{"compound": "Y4Ir7Pb6", "space_group": "No. 229", "system": "+1% uniaxial strain along [001]", "method": "r2SCAN", "density of states within about 0.4 eV of the Fermi level [states/eV per atom]": 0.379, "energy relative to the unstrained cell [meV/atom]": 1.248, "uniaxial stress, positive in tension [GPa]": 1.895}
{"compound": "La6Co2Pd", "space_group": "P-31m", "system": "P-31m order with 33% unlike pairs", "method": "r2SCAN", "density of states within about 0.4 eV of the Fermi level [states/eV per atom]": 1.030, "energy relative to the P-31m order with 67% unlike pairs [meV/atom]": 14.93}
{"compound": "FeRh2In", "space_group": "No. 123", "system": "spins up-up-down", "method": "LDA", "density of states within about 0.4 eV of the Fermi level [states/eV per atom]": 0.964, "spin polarisation near the Fermi level [%]": -24.88, "largest spin moment on one atom [μB]": 3.202, "energy relative to the parallel start [meV per Fe atom]": -38.66}
{"compound": "β-Mn-type Mo3Al2C", "system": "-1.6% uniaxial strain along [111]", "method": "SG4", "density of states within about 0.4 eV of the Fermi level [states/eV per atom]": 0.662}